First-principles data

At the PET-OMat-S (machine-learned potential) level, C15 CaPd2 shows a lowest ω_opt(Γ) (< 0 if imaginary) of 64.27 1/cm.
According to DFT-LDA, calcite-type magnesium carbonate (remark: doubtful) has a lowest ω_opt(Γ) (< 0 if imaginary) of 222.8 1/cm.
At the r2SCAN meta-GGA level, K3ClI2 (P-3m1) (-2.4% (11-20) biaxial strain) shows a lowest ω_opt(Γ) (< 0 if imaginary) of 46.69 1/cm, a mean clamped-ion dielectric constant of 2.648 and an isotropically averaged refractive index n(λ → ∞) of 1.627.
According to DFT (PBEsol), In5P2As3 (R3m) has a lowest ω_opt(Γ) (< 0 if imaginary) of 32.22 1/cm.
According to DFT (PBE), Cd2PCl (P3m1) has a lowest ω_opt(Γ) (< 0 if imaginary) of 33.57 1/cm.
At the r²SCAN+rVV10 level, InGaSeTe (P-3m1) (+1% (0001) biaxial strain) shows a lowest ω_opt(Γ) (< 0 if imaginary) of 18.91 1/cm.
According to MACE-MPA-0 (machine-learned potential), HgZrO2Se (P4/mmm) has a lowest ω_opt(Γ) (< 0 if imaginary) of -184.4 1/cm.
At the MACE-MPA-0 (machine-learned potential) level, Ba2LaAg5O6 (C2/m) shows a lowest ω_opt(Γ) (< 0 if imaginary) of 29.68 1/cm.
According to PET-OMat-S (machine-learned potential), a free-standing 2D crystal of copper tungsten sulfide (Cu2WS4) (under an in-plane biaxial strain of +2%) has a lowest ω_opt(Γ) (< 0 if imaginary) of 91.07 1/cm.
At the PET-OMat-S+D3(BJ) (machine-learned potential) level, AlBNP (P-6m2) (+1.5% biaxial strain parallel to (0001), zero out-of-plane strain) shows a lowest ω_opt(Γ) (< 0 if imaginary) of 45.10 1/cm.
At the DFT (PBE) level, yttrium orthotantalate (YTaO4) (P-4m2) shows a lowest ω_opt(Γ) (< 0 if imaginary) of -178.1 1/cm.
At the DFT (PBEsol) level, ZnSiN2 (R3m) shows a lowest ω_opt(Γ) (< 0 if imaginary) of 163.1 1/cm.
According to PET-OMAD-S (machine-learned potential), LT-TiPtGe has a lowest ω_opt(Γ) (< 0 if imaginary) of 198.9 1/cm.
According to PET-OMat-S (machine-learned potential), GaAlBi2 (P3m1) has a lowest ω_opt(Γ) (< 0 if imaginary) of 28.72 1/cm.
According to SevenNet-0 (machine-learned potential), CoNi3Ge2Si2 (Pm) has a lowest ω_opt(Γ) (< 0 if imaginary) of 99.06 1/cm.
According to DFT-LDA, Al2PSb (R3m) has a lowest ω_opt(Γ) (< 0 if imaginary) of 70.69 1/cm.